At the HSE06 level, Si on the Sb site (site 1 of 2) in AsB5P2Sb2 (space group Imm2) (on 1 of 10 sublattice sites) shows a calculated max. energy gap near E_F of 0.975 eV and a calculated HOMO-LUMO gap of 0.000 eV.
At the revM06 level, neutral O in an interstitial position in Hg2SeTe5Zn4 (space group P3m1) (36 atoms per supercell) shows a calculated max. energy gap near E_F of 2.368 eV and a calculated HOMO-LUMO gap of 2.368 eV.
At the HSE06 level, a neutral O vacancy (next to 1 Co and 1 Ge) in åkermanite-type Ba2CoGe2O7 (24 atoms per supercell) shows a calculated max. energy gap near E_F of 3.801 eV, a calculated HOMO-LUMO gap of 3.801 eV, a net spin magnetisation per cell of 6 Bohr magnetons and a largest local magnetic moment (spin contribution) of 2.616 Bohr magnetons.
According to HSE06, Fe on the Ga site (next to 4 N) in ordered Ga2.5Al0.5N2P (space group R3) (on 1 of 10 sublattice sites) has a calculated max. energy gap near E_F of 1.508 eV, a calculated HOMO-LUMO gap of 1.508 eV, a net spin magnetisation per cell of 5 Bohr magnetons and a largest local magnetic moment (spin contribution) of 4.045 Bohr magnetons.
At the HSE06 level, As on the Te site (site 2 of 3) in HgTe3Zn2 (space group Cc) (with 5.56% arsenic) shows a calculated max. energy gap near E_F of 1.306 eV and a calculated HOMO-LUMO gap of 0.000 eV.
According to GW (G0W0@PBEsol), Sb5ScSe3Te6 (space group P1) has a calculated max. energy gap near E_F of 0.711 eV and a calculated HOMO-LUMO gap of 0.711 eV.
At the GW (G0W0@HSE06) level, neutral antisite Ga on the In sublattice in ordered In0.5Ga0.5As (space group P-4m2) (32 atoms per supercell) shows a calculated max. energy gap near E_F of 0.780 eV and a calculated HOMO-LUMO gap of 0.780 eV. Experimentally, In0.5Ga0.5As (alloy, F-43m) has a band gap of 0.72 eV (polycrystal, 300 K, direct, n = 5e16 to 2.5e18 cm-3, photoconductivity).
According to HSE06, a neutral Te-on-Sn antisite in PbSnTe2 (space group R3m) (28-atom cell) has a calculated max. energy gap near E_F of 0.675 eV and a calculated HOMO-LUMO gap of 0.675 eV.
At the HISS level, Mo on the W site (6-fold site) in a sheet of STeW (on 1 of 12 sublattice sites) shows a calculated max. energy gap near E_F of 1.889 eV and a calculated HOMO-LUMO gap of 1.889 eV.
At the HSE06 level, neutral antisite In on the Te sublattice (site 4 of 6) in a sheet of BiIn2SbTe6 (20 atoms per supercell) shows a calculated max. energy gap near E_F of 0.385 eV and a calculated HOMO-LUMO gap of 0.000 eV.
According to DD-r2SCANH, neutral antisite Zn on the Cd sublattice in ordered Mg0.25Cd0.5Zn0.25Se (space group P-42m) (32 atoms per supercell) has a calculated max. energy gap near E_F of 2.601 eV and a calculated HOMO-LUMO gap of 2.601 eV.
At the HSEsol level, a neutral S vacancy (next to 3 In and 1 Mg) in In3Mg2S8Ti (space group R-3m) (28 atoms per supercell) (remark: doubtful) shows a calculated max. energy gap near E_F of 1.453 eV.
At the HSE06 level, Ni substituting for Ti in rutile TiO2 (space group P42/mnm) (1 in 16) (remark: doubtful) shows a calculated max. energy gap near E_F of 1.880 eV. Measurements on undoped TiO2 (rutile, P42/mnm) find a band gap of 3.01 eV.
At the DD-RSH-CAM level, a neutral S vacancy (2-fold site) in As3In5S3 (space group Pm) (33 atoms per supercell) shows a calculated max. energy gap near E_F of 0.784 eV and a calculated HOMO-LUMO gap of 0.784 eV.
According to GW (G0W0@r2SCAN), Cl substituting for Se (site 1 of 3) in SeS (space group P1) (1 in 12) (remark: doubtful) has a calculated max. energy gap near E_F of 1.259 eV.
According to PBEsol, Sn substituting for Ta in KNaTa2O6 (space group Amm2) (1 in 6) has a calculated max. energy gap near E_F of 2.218 eV and a calculated HOMO-LUMO gap of 0.000 eV.
At the HISS level, neutral interstitial Zn in ordered Cd0.75Zn0.25Se0.5Te0.5 (space group Amm2) (32 atoms per supercell) shows a calculated max. energy gap near E_F of 0.965 eV and a calculated HOMO-LUMO gap of 0.965 eV.
At the r2SCAN level, a neutral Cl vacancy in AgCl6Cs2Lu (space group Fm-3m) (40 atoms per supercell) shows a calculated max. energy gap near E_F of 1.496 eV and a calculated HOMO-LUMO gap of 1.058 eV.
At the LDA level, Ag2S5Sr2Zr (space group C2/m) shows a calculated max. energy gap near E_F of 0.251 eV and a calculated HOMO-LUMO gap of 0.251 eV.
At the HSE06 level, alpha-Br4K2Zn (space group P2_1/m) shows a calculated max. energy gap near E_F of 4.939 eV and a calculated HOMO-LUMO gap of 4.939 eV.
According to RS-DDH, a neutral In vacancy (site 1 of 3) in Sc2In3Ga3N8 (space group P3m1) (48-atom cell) has a calculated max. energy gap near E_F of 0.626 eV, a calculated HOMO-LUMO gap of 0.626 eV, a net spin magnetisation per cell of 3 Bohr magnetons and a largest local magnetic moment (spin contribution) of 0.663 Bohr magnetons.
At the TM level, Zn on the In site in InNbO4 (space group Pnc2) (on 1 of 4 sublattice sites) shows a calculated max. energy gap near E_F of 3.120 eV and a calculated HOMO-LUMO gap of 0.000 eV.
At the DD-r2SCANH level, Tl on the Sn site in Cl3RbSn (space group R-3) (with 25% thallium) (remark: doubtful) shows a calculated max. energy gap near E_F of 2.585 eV.
At the DD-r2SCANH level, a neutral Se vacancy (site 1 of 2) in ordered ZnS0.75Se0.25 (space group Cm) (32 atoms per supercell) shows a calculated max. energy gap near E_F of 2.776 eV and a calculated HOMO-LUMO gap of 2.776 eV.